Calculated properties

At the DFT-r2SCAN level, the Hf-Zn-Ga compound Hf$_2$Zn$_3$Ga$_3$ (#47) shows a ħω_p of 5.57 eV, an rms electron group velocity at E$_F$ of 8.87 ×10⁵ m/s, a bulk resistivity × electron mean free path of 15.0 ×10⁻¹⁶ Ω m², a smallest intraband plasma frequency of 5.43 eV, a maximum plasma frequency of 5.72 eV and a resistivity scaling figure of merit ρλ for the best axis of 13.8 ×10⁻¹⁶ Ω m².
According to DFT-r2SCAN, the Sm-Pd-Zn compound SmPdZn (#189) has a ħω_p of 3.73 eV, an rms electron group velocity at E$_F$ of 4.00 ×10⁵ m/s, a bulk resistivity × electron mean free path of 15.5 ×10⁻¹⁶ Ω m², a smallest intraband plasma frequency of 3.20 eV, a maximum plasma frequency of 4.60 eV and a resistivity scaling figure of merit ρλ for the best axis of 10.5 ×10⁻¹⁶ Ω m².
According to DFT-r2SCAN, LaPdAu (P-62m) has a ħω_p of 3.25 eV, an rms electron group velocity at E$_F$ of 4.30 ×10⁵ m/s, a bulk resistivity × electron mean free path of 21.8 ×10⁻¹⁶ Ω m², a smallest intraband plasma frequency of 3.19 eV, a maximum plasma frequency of 3.29 eV and a resistivity scaling figure of merit ρλ for the best axis of 19.9 ×10⁻¹⁶ Ω m².
At the DFT-r2SCAN level, the Sc-Pt-Bi compound Sc$_2$Pt$_2$Bi (#127) shows a ħω_p of 5.01 eV, an rms electron group velocity at E$_F$ of 6.43 ×10⁵ m/s, a bulk resistivity × electron mean free path of 13.8 ×10⁻¹⁶ Ω m², a smallest intraband plasma frequency of 3.40 eV, a maximum plasma frequency of 7.21 eV and a resistivity scaling figure of merit ρλ for the best axis of 7.27 ×10⁻¹⁶ Ω m².
According to DFT-r2SCAN, Ge$_3$Ni$_4$SbY$_2$ (#115) has a ħω_p of 4.61 eV, an rms electron group velocity at E$_F$ of 5.22 ×10⁵ m/s, a bulk resistivity × electron mean free path of 12.5 ×10⁻¹⁶ Ω m², a smallest intraband plasma frequency of 4.04 eV, a maximum plasma frequency of 4.88 eV and a resistivity scaling figure of merit ρλ for the best axis of 11.0 ×10⁻¹⁶ Ω m².
At the r²SCAN+rVV10 level, AgTe2Se3 (I4/mmm) shows a ħω_p of 6.06 eV, an rms electron group velocity at E$_F$ of 8.44 ×10⁵ m/s, a bulk resistivity × electron mean free path of 14.7 ×10⁻¹⁶ Ω m², a smallest intraband plasma frequency of 2.53 eV, a maximum plasma frequency of 7.21 eV and a resistivity scaling figure of merit ρλ for the best axis of 11.2 ×10⁻¹⁶ Ω m².
According to r²SCAN+rVV10, Cs$_4$NaCe$_3$Se$_8$ (cesium sodium cerium selenide) (#166) has a ħω_p of 0.08 eV, an rms electron group velocity at E$_F$ of 0.08 ×10⁵ m/s, a bulk resistivity × electron mean free path of 627 ×10⁻¹⁶ Ω m², a smallest intraband plasma frequency of 0.02 eV, a maximum plasma frequency of 0.10 eV and a resistivity scaling figure of merit ρλ for the best axis of 436 ×10⁻¹⁶ Ω m².
At the DFT-r2SCAN level, TiAl3-type InPd$_3$ shows a ħω_p of 5.89 eV, an rms electron group velocity at E$_F$ of 7.90 ×10⁵ m/s, a bulk resistivity × electron mean free path of 11.4 ×10⁻¹⁶ Ω m², a smallest intraband plasma frequency of 5.55 eV, a maximum plasma frequency of 6.52 eV and a resistivity scaling figure of merit ρλ for the best axis of 9.20 ×10⁻¹⁶ Ω m².
At the DFT-r2SCAN level, PdGe2 (Fm-3m) shows a ħω_p of 6.90 eV, an rms electron group velocity at E$_F$ of 9.92 ×10⁵ m/s and a bulk resistivity × electron mean free path of 10.5 ×10⁻¹⁶ Ω m².
At the DFT-r2SCAN level, the La-Au-Al compound LaAu$_2$Al$_4$ (#62) shows a ħω_p of 3.24 eV, an rms electron group velocity at E$_F$ of 5.49 ×10⁵ m/s, a bulk resistivity × electron mean free path of 26.9 ×10⁻¹⁶ Ω m², a smallest intraband plasma frequency of 1.99 eV, a maximum plasma frequency of 4.44 eV and a resistivity scaling figure of merit ρλ for the best axis of 14.7 ×10⁻¹⁶ Ω m².
At the DFT-r2SCAN level, TiRuAs (titanium ruthenium arsenide) (#62) shows a ħω_p of 2.60 eV, an rms electron group velocity at E$_F$ of 2.25 ×10⁵ m/s, a bulk resistivity × electron mean free path of 17.5 ×10⁻¹⁶ Ω m², a smallest intraband plasma frequency of 2.25 eV, a maximum plasma frequency of 3.05 eV and a resistivity scaling figure of merit ρλ for the best axis of 13.3 ×10⁻¹⁶ Ω m².
According to DFT-r2SCAN, La2NiPd3Ge4 (P-4m2) has a ħω_p of 4.47 eV, an rms electron group velocity at E$_F$ of 4.91 ×10⁵ m/s, a bulk resistivity × electron mean free path of 12.8 ×10⁻¹⁶ Ω m², a smallest intraband plasma frequency of 2.97 eV, a maximum plasma frequency of 5.06 eV and a resistivity scaling figure of merit ρλ for the best axis of 10.0 ×10⁻¹⁶ Ω m².